Computed values

Compound	Space group	System	Theory	Remark	Result
clean W(110)	-	ordered monolayer of the phosphonic acid C6H2F5O3P (R-PO(OH)2 → RPO3H* + ½ H2, R = pentafluorophenyl), surface density 4.04 molecules per nm², 2 in each cell	rev-vdW-DF2	this kind of calculation missed its lab check; such tilts were far too large	mean θ$_{tilt}$ (tail axis to surface normal) 6.5 deg
V$_{2}$N	#162	Rh interstitial defect (Rh$_{\mathrm{i}}$)	DFT-r2SCAN	-	partial charge on rhodium from Bader analysis -1.54 e; local magnetic moment on Rh 0 Bohr magnetons; defect relaxation volume 18.7 Å³; d$_{min}$(Rh-V) 2.16 angstrom